Calculated properties

compound & symmetry & case & functional & remark & result \\
\hline
CHCHCHC* → CHCHC* + CH* on Al-terminated RuAl(100) & - & - & RPBE//rev-vdW-DF2 & - & activation barrier from the adsorbed reactant 1.52 eV \\
low-density non-crystalline InGaZnO4 (mass density 5.24 g/cm³) & - & O atom (neighbours Ga at 1.78 Å (which has 4 O), Ga at 1.89 Å (4 O), Zn at 1.93 Å (4 O); 3.51 Å from the defect) at an O vacancy holding one H (charge -1; as H on metal; the missing O was bonded to 2 In and 1 Zn; nearest metals In at 1.6 Å, In at 1.8 Å, Zn at 2.2 Å, Zn at 2.6 Å and In at 3.4 Å) & HSE06 on r²SCAN geometries & such values missed their lab check; a learned potential made the glass; metals trap two of the electrons, and in HSE06 such forms are almost never as stable as charge +1 & quadrupole coupling C_Q of ¹⁷O 5.34 MHz; field-gradient asymmetry η 0.48 \\
F_i in a supercell of m-HfO2(010) between TiN(001) electrode slabs & - & 2.0 Å from the terminating plane of the electrode at interface 1, density per area 9.4×10¹³ cm⁻² & LAK & one site in one model; the defect moves or rebonds away from this site; includes another atom's leaving its site & number of Bader electrons that the electrode gains from the defect -0.49; Bader charge of the F atom -0.82 e \\
the reaction SiBr2I* → SiBr2* + I* on Si-terminated hexagonal MoSi2(10-11) & - & - & optB88-vdW//rev-vdW-DF2 & not checked against measurements; the surface itself rearranges & reaction energy (each species adsorbed separately) -0.81 eV \\
amorphous gallium-zinc oxide (1:1 Ga:Zn) & - & O atom (bonded to 2 Ga and 1 Zn at 1.82 to 2.00 Å), undefected host, quenched structure no. 2 & r2SCAN & such values missed their lab check; a learned potential made the glass & quadrupole coupling C_Q of ¹⁷O 4.72 MHz; field-gradient asymmetry η 0.76 \\
N at the Σ3 (111)[1-10] symmetric tilt grain boundary in bcc Mo & - & one solute atom per 0.69 nm² & r2SCAN & only its sign was checked against measurements & Rice-Wang change in the work of separation per solute atom (negative if embrittling) (solute at its most stable site on either fracture surface) 0.25 eV; change in the work of separation per area (solute at its most stable site on either fracture surface) 0.06 J/m² \\
zinc-blende CdS & F-43m & interstitial Cu & r2SCAN & - & Bader charge of the Cu atom (defect charge +1) 0.45 e \\
As–Rh pair (neutral atoms, isolated) & - & energies in the center-of-mass system, collision at zero impact parameter, lowest state found & scalar-relativistic CCSD(T) & not checked against measurements & distance of closest approach (at 1000 eV) 0.629 Å; distance of closest approach (at 3000 eV) 0.4555 Å \\
the first intermediate in the aqueous cleavage of the Si-Ge bond of SiH3-GeH3 (a cluster model of SiGe) by OH⁻ & - & 3 further explicit waters, etchant at 1 mol/L, associative path; at this point: adduct & ωB97M-V/SMD//B3LYP-D4 & - & Si-Ge Wiberg bond order (bond to the leaving group) 0.64; intrinsic atomic orbital charge on the central Si 0.76 e; intrinsic atomic orbital charge on the leaving Ge -0.09 e; Si-O Wiberg bond order (new bond) 0.46 \\
B–Bi pair (neutral atoms, isolated) & - & lowest-lying state found, classical elastic scattering, repulsive part of the interaction, B initially at rest, vs. Bi lab kinetic energy & scalar-relativistic r²SCAN & not checked against measurements & nuclear stopping cross section (at 2033 eV) 558 eV Å²; nuclear stopping cross section (at 6100 eV) 960 eV Å²; nuclear stopping cross section (at 20332 eV) 1550 eV Å²; nuclear stopping cross section (at 60996 eV) 2090 eV Å² \\
Si2N2O on (001)-oriented Si & - & Si dangling bond (backed by three Si, a centre of the Pb family) near the interface, 0.8 Å into the Si from interface 1, total charge 0, reaction: Si-H → bare Si + H in a nearby bond & r²SCAN + transition-state theory with a kT/h prefactor & one path at one site in one model; more than one step, with one saddle converged; the same calculation in HSE06 missed its lab check & log10 of the zero-point-corrected forward rate per second (at 125 °C) -19.3; log10 of the zero-point-corrected forward rate per second (at 400 °C) -5.9; log10 of the zero-point-corrected reverse rate per second (at 125 °C) 2.7; log10 of the zero-point-corrected reverse rate per second (at 400 °C) 7.1 \\
TS1 for Sn–O bond cleavage in Sn(OH)3-OSn(OH)3 (SnO2 cluster model) by aqueous HF2⁻ & - & 1 further explicit water, etchant at 1 mol/L, a path on which the metal first binds the new group; at this point: Sn-F forms & ωB97M-V/SMD//B3LYP-D4 & - & Sn-O Wiberg bond order (bond to the leaving group) 0.69; intrinsic atomic orbital charge on the central Sn 1.98 e; intrinsic atomic orbital charge on the leaving O -1.04 e; Sn-F Wiberg bond order (forming bond) 0.05 \\
gas-phase reaction Al(CH3CH(CH2)CH3)2(CH3) → Al(CH3CH(CH2)CH3)(CH3)2 + CH3CHCH2 & - & - & RPBE//PBE0-D3(BJ) & not checked against measurements & reaction enthalpy at 298 K 34.9 kJ/mol \\
wurtzite AlN co-doped with Ca (12.5% of cation sites) and Ge (12.5% of cation sites) & - & fully relaxed, single Al36Ca6Ge6N48 SQS, single domain & LDA & not checked against measurements & piezoelectric constant e33 1.49 C/m²; piezoelectric constant e31 -0.59 C/m²; piezoelectric constant e15 -0.41 C/m²; piezoelectric constant e31,f of a clamped film -1.13 C/m² \\
decomposition step of surface-bound cyclic CH2CH2CHCHCH2CHCHCH to cyclic CH2CHCHCHCH2CHCHCH plus adsorbed H on Rh(111) & - & - & optB88-vdW//rev-vdW-DF2 & the same calculation in rev-vdW-DF2 missed its lab check & activation barrier from the adsorbed reactant 0.50 eV \\
dissociative (e,2e) ionization of gas-phase Mo(C2H4)(CO)3 to C2H4⁺ and neutral Mo(CO)3 & - & - & PBE0-D3(BJ)//ωB97X-D3(BJ) & not checked against measurements & thermochemical threshold energy at 0 K 11.55 eV \\
gaseous Si(CH2Ph)F3 & - & name: (benzyl)trifluorosilane & ωB97X-D3(BJ) & - & zero-point energy 3.534 eV \\
cleavage of the Ge–Ge bond in the Ge cluster model Ge(OH)3-GeH3 by aqueous HF2⁻ & - & associative pathway, 3 additional explicit waters, etchant concentration 1 mol/L & ωB97M-V/SMD//B3LYP-D4 & this method missed its lab check & electronic energy of the reactant complex relative to the separated reactants -51.8 kJ/mol; electronic energy of the first transition state relative to the separated reactants (Ge-F forms) -19.7 kJ/mol; electronic energy of the first intermediate relative to the separated reactants (adduct) -32.9 kJ/mol; electronic energy of the second transition state relative to the separated reactants (Ge-Ge breaks) 70.9 kJ/mol; electronic energy of the second intermediate relative to the separated reactants (with the bond broken and a new group on the center) 64.0 kJ/mol; electronic energy of the third transition state relative to the separated reactants (H transfer) 73.6 kJ/mol \\
Ru (0001), bare & - & CF3COOH adsorbed, 1.01 nm² supercell & transition-state theory on r²SCAN+rVV10 & - & Arrhenius activation energy of molecular desorption (250 °C) 1.36 eV; log10 of the prefactor of molecular desorption in s⁻¹ (250 °C) 18.3; log10 of the rate constant of molecular desorption in s⁻¹ (150 °C) 2.0; log10 of the rate constant of molecular desorption in s⁻¹ (250 °C) 5.2; log10 of the rate constant of molecular desorption in s⁻¹ (350 °C) 7.3; log10 of the rate constant of molecular desorption in s⁻¹ (450 °C) 8.7 \\
amorphous 10:1:1 indium-gallium-zinc oxide & - & O atom (bonded to 2 In and 2 Zn; 2.75 Å from the defect) at interstitial H (charge -1; as H on metal; nearest metals In at 1.9 Å, In at 1.9 Å, In at 2.4 Å, Zn at 2.7 Å and In at 3.0 Å) & r2SCAN & such values missed their lab check; a learned potential made the glass; usually not the lowest form at this charge & quadrupole coupling C_Q of ¹⁷O 1.56 MHz; field-gradient asymmetry η 0.50 \\
hydroxylated α-Al2O3(0001) (15.3 bridging OH/nm²) & - & F atom (bonded to Ge; accepting an H bond from O; one of 4 alike) of intact adsorbed GeF4, surface coverage 0.73 nm⁻² & r²SCAN ΔSCF on r²SCAN+rVV10 geometries & its lab check passed, but had no case like this & core-level F 1s binding energy (from the vacuum level of the adsorbate-free surface, calibrated to one measured line) 690.01 eV \\
an O vacancy with added S near the interface of amorphous Al2O3 on amorphous InGaZnO4 & - & 0.4 Å into the amorphous Al2O3 from interface 2 & HSE06 & one site in one model; the defect moves or rebonds away from this site; this method missed its lab check & isotropic S-33 hyperfine coupling of the atom with the most spin (charge state +3) 19.2 MHz \\
wurtzite GaN with Zn on 4.17% of the cation sites and Hf on 4.17% of the cation sites & - & stress-free, one quasi-random Ga44Zn2Hf2N48 cell, uniform polarization reversal through the layered hexagonal structure & r2SCAN & not checked against measurements & switching barrier 435.3 meV per formula unit; energy of the reversed state relative to the start, with the dopants left in place 1.2 meV per formula unit; spontaneous polarization (half the charge switched along c) 131.1 μC/cm² \\
reactant complex of the gas-phase silylation Cu(iPr-amd) + Si2H6 → Cu(SiH3) + SiH3N(C(CH3)(NCH(CH3)2))(CH(CH3)2) & - & singlet; iPr-amd: N,N'-diisopropylacetamidinate & ωB97X-D3(BJ) & - & Cu-N distance (bond that the reaction breaks) 2.00 Å; Cu-N Mayer bond order (bond that the reaction breaks) 1.04; Si-Si distance (bond that the reaction breaks) 2.62 Å; Si-Si Mayer bond order (bond that the reaction breaks) 0.44; Cu-Si distance (bond that the reaction forms) 2.27 Å; Cu-Si Mayer bond order (bond that the reaction forms) 0.65 \\
Al3Sc & Pm-3m & Cr on Sc's site, rich limits set by the pure elements or spontaneous vacancies, ignoring other compounds & r2SCAN & not checked against measurements & solution energy (Al-rich, Cr from bulk Cr) 0.02 eV; solution energy (Sc-rich, Cr from bulk Cr) 1.99 eV \\
Si(111), with one H on each top Si atom & - & etch step (*Si)SiCl3 + HCl(g) → *SiH + SiCl4(g) (HCl breaking the last Si-Si back bond; once the site has reacted with 2 HCl), 1.15 nm² cell & r²SCAN+rVV10 & - & zero-point correction to the adsorption energy before reaction 0.03 eV \\
amorphous indium-gallium oxide (3:1 In:Ga) & - & In atom (neighbours O at 2.04, 2.10, 2.16, 2.22 and 2.34 Å; nearest metal Ga at 3.16 Å; 2.38 Å from the defect) at an O vacancy (charge +1; the missing O was bonded to 3 In and 1 Ga; nearest metals Ga at 1.8 Å, In at 2.3 Å, In at 2.4 Å, In at 3.2 Å and In at 3.7 Å) & r2SCAN & not checked against measurements; a learned potential made the glass; it may ionize in a larger cell; this method's Ga and In couplings were 30 to 70% too small in two measured radicals; the isotropic part lacks core polarization; this form is never the stable one in HSE06 & isotropic ¹¹⁵In hyperfine coupling 278 MHz; principal ¹¹⁵In hyperfine value (smallest in size) 269 MHz; principal ¹¹⁵In hyperfine value (middle in size) 272 MHz; principal ¹¹⁵In hyperfine value (largest in size) 293 MHz \\
hydroxylated monoclinic ZrO2(-111) surface (4.5 bridging OH/nm²) & - & surface Zr atom (bonded to 6 O, and to Cl of the adsorbate; 1.6 Å below the adsorbate-free surface's top heavy atom; one of 2 alike) beside reacted SiHCl3 (split into Cl2HSi (on O and Zr) and Cl (on Zr)), surface coverage 0.75 nm⁻² & r²SCAN+rVV10 & other products may be lower & shortest bond length Zr-O 2.03 Å; longest bond length Zr-O 2.32 Å; bond length Zr-Cl (to the adsorbate) 2.83 Å \\
amorphous Si2N2O slab bearing NH2 (1.7 nm⁻²), OH (3.4 nm⁻²) and NH (3.4 nm⁻²) & - & reaction N-H* + BCl3 → N-BCl2* + HCl, A = 1.18 nm², P = 10 Pa & transition-state theory on rev-vdW-DF2//r²SCAN+rVV10 & this method missed its lab check on sticking probabilities; its edge-sharing tetrahedra may be unusually reactive; one patch of a glass that a learned potential made; the slab has a lower form; with estimated vibrations & log10 of the reaction probability per collision (250 °C) 0.0 \\
Cu (111), bare & - & reaction [CHO2]* + HfCp(NMe2)3 → NMe2* + [CHO2]Hf(C5H5)(NMe2)2* (HfCp(NMe2)3 = (cyclopentadienyl)tris(dimethylamido)hafnium) at a full inhibitor layer of HCOOH (bound by HCOOH → CHO2* + ½ H2; 6.7 per nm²), less one molecule per cell,, 1.48 nm² supercell & rev-vdW-DF2//r²SCAN+rVV10 & not checked against measurements & reaction energy (from the separated reactants to the adsorbed products) -1.15 eV \\
bare (111)-oriented iridium surface & - & C atom (bonded to H, 2 C and Pt, and to Ir of the surface) of intact adsorbed Pt(MeCp)Me3, surface coverage 0.98 nm⁻² & r²SCAN ΔSCF on r²SCAN+rVV10 geometries & its lab check passed, but had no case like this & core-level C 1s binding energy (from the Fermi level, calibrated to one measured line) 284.18 eV \\
gaseous In3(C2H6Sb)3(Me)6 in the saturated vapor over solid In3(C2H6Sb)3(Me)6 (C2H6Sb has SMILES [CH3][Sb-][CH3]) & - & molecular crystal, space group P21/c, Z = 4 in the primitive cell & rev-vdW-DF2 & this method missed its lab check on differences between like compounds; melting and decomposition are ignored; this method overstates metal-organics' vapor pressures, on average over tenfold; a very soft mode may overstate the entropy and pressure; this functional's sublimation energies depend on the pseudopotentials & mole fraction (at the temperature where the vapor pressure is 1 Torr) 1 \\